Calculated properties

Q: What does r2SCAN+rVV10 give for TiScRbO₄ (R3̄)?
A: The calculated bandgap energy is 4.52 eV.